Calculated properties

| Crystal | Case | Theory | Remark | Result |
|---|---|---|---|---|
| excess Cu atom in non-crystalline ZnSnO3 | q = +1, mean over supercells | HSE06 on r2SCAN geometries | not checked against measurements; a learned potential made the glass | barrier to migrate 10 Å from its lowest site 1.53 eV |
| B1-phase GaN with Sc occupying 50% of cation sites | fully relaxed, single Ga24Sc24N48 SQS | LDA | - | lattice constant a 4.319 Å |
| the Σ53 (950)[001] symmetric tilt grain boundary in fcc Cu | - | RPBE | the same calculation in r2SCAN missed its lab check | grain boundary energy 0.806 J/m² |
| reaction SiH4* + Cl* → SiH3* + HCl* on Co/Si-terminated CoSi(100) precovered with 8.5 Cl per nm² | 1.17 nm² of surface per periodic cell | r2SCAN+rVV10//rev-vdW-DF2 | the same calculation in rev-vdW-DF2 missed its lab check on clean surfaces' barriers; the barrier may be too high, as the path starts above the reactants' lowest state; the surface itself rearranges; the layer rearranges into a higher form than its reference, and a lower one may exist; the slab's lower magnetic state isn't used; it binds differently on the clean surface | energy of the transition state less that on the clean surface, both relative to the gas 3.85 eV |